Calculated properties

Within DFT-r2SCAN, Sc3SnSe2 (space group Immm, #71) is found to have a formation energy of -1.44 eV/atom.
Within DFT-r2SCAN, La2Y2Rh3 (space group I213) is found to have a formation energy of -0.76 eV/atom.
Within DFT-r2SCAN, RhZnGa (space group Pmmm, #47) is found to have a formation energy of -0.51 eV/atom.
Within DFT-r2SCAN, Ba3Sr4Ca5 (space group P-1, #2) is found to have a formation energy of 0.05 eV/atom.
Eu2TcH6 (space group Fm-3m) was studied in DFT-r2SCAN, where its formation energy equals -0.58 eV/atom.
Within DFT-r2SCAN, Mg8NiRh2 (space group C2/m, #12) is found to have a formation energy of -0.23 eV/atom.
BaWF6 (space group C2/m, #12) was studied in r²SCAN+U, where its formation energy equals -3.27 eV/atom.
KLiNp2Cl8 (space group P-1, #2) was studied in r²SCAN+rVV10, where its formation energy equals -2.32 eV/atom.